compound, space group, case, theory, result
NaPS3, "P21/m, #11", "selenium replacing sulfur (site 1 of 5), substitution level 1/24", AM05, theoretical widest gap in the density of states around EF 2.073 eV; theoretical energy gap between occupied and unoccupied states 2.073 eV
SnZnSeTe, -, "neutral tin antisite on the zinc site in a sheet, 36 atoms per supercell", r2SCAN meta-GGA, theoretical widest gap in the density of states around EF 0.908 eV; theoretical energy gap between occupied and unoccupied states 0.908 eV
ordered Sc0.75Ga0.25N, "Cmmm, #65", -, revM06, theoretical widest gap in the density of states around EF 3.338 eV; theoretical energy gap between occupied and unoccupied states 3.338 eV
NiCdF6, "R-3, #148", "neutral nickel vacancy, 32 atoms per supercell", HSE06 hybrid DFT, theoretical widest gap in the density of states around EF 3.330 eV; theoretical energy gap between occupied and unoccupied states 3.330 eV; M_tot per cell 4 Bohr magnetons; maximum site-projected spin moment 0.673 Bohr magnetons